Within RPBE, a nitrogen interstitial defect next to an aluminum vacancy (N_i–V_Al) in Al6Re (Cmcm) (vacancy on the 8f Al site, in another hole beside the vacant site) (remark: not checked against measurements) is found to have a formation energy relative to that of another arrangement of the same pair of -0.35 eV, a defect formation energy relative to the lowest-energy N site at the Al-rich limit where a native defect becomes spontaneous of 1.35 eV, a defect formation energy relative to the lowest-energy N site at the Re-rich limit where a native defect becomes spontaneous of 0.77 eV and a ΔEf relative to the most stable N site (midpoint chemical potentials) of 0.98 eV.